First-principles data

r2SCAN+U+rVV10 predicts that ferberite (FeWO4) has a calculated least direct gap of 1.80 eV.
r2SCAN gives the (110) BaPtGe surface in P213 a surface energy of 0.8 J/m².
r2SCAN gives the (211) surface of Ti2MnRh in Fm-3m (no spin) a work function of 3.7 eV.
r2SCAN+rVV10 predicts that the (10-1) surface of SbI in C2/m has a surface energy of 0.2 J/m².
r2SCAN predicts that BiNb2O6F in Imma has a volume of 14 Å³ per atom.
HSE06 predicts that ilmenite-type ZnMnO3 has a calculated band gap of 3.5 eV.
r2SCAN gives the (010) AlI3 surface in C2/m a surface energy of 0.0 J/m².
r2SCAN predicts that Zr6ZnBi2 in P-62m has a net moment of 0.0 μB per atom.
r2SCAN gives Al2Si2O7 in C2/c a volume of 10 Å³ per atom.
Experiment gives MnSiO3 (P-1) a formation enthalpy of -302.5 kcal/mol, or -2.624 eV/atom (298 K). r2SCAN+U gives rhodonite (MnSiO3) an energy of formation of -2.7 eV per atom.
HSE06 predicts that TlAgO2 in R-3m has a calculated least direct gap of 0.74 eV.
r2SCAN+U predicts that CuFeO3 in Pmma has a density of 5.13 g/cm³, an energy above competing phases of 371 meV/atom and a states at Fermi level of 0.26 per eV per atom.